Crystal  System  Functional  Remark  Core-level O 1s binding-energy shift (relative to its element's mean in the defect-free film) [eV]
low-density a-InGaZnO4 (ρ = 4.75 g/cm³)  O atom (of a hydroxyl; neighbours In at 2.08 Å (which has 4 O), In at 2.18 Å (6 O); H at 0.977 Å; 0.98 Å from the defect) at interstitial H (charge -1; as a hydroxyl; nearest metals In at 2.6 Å, Zn at 2.7 Å, In at 2.7 Å, Ga at 3.0 Å and Ga at 3.1 Å)  HSE06 ΔSCF on r2SCAN geometries  a learned potential made the glass; metals trap two of the electrons, and in HSE06 such forms are almost never as stable as charge +1; without the cell's charged background, about 0.2 eV higher per unit of positive charge  1.07